Si, (311) slab, 6.6 Å film, hydrogen-capped by N12 -> surface energy referenced to the bulk and molecular H2 0.489 J/m2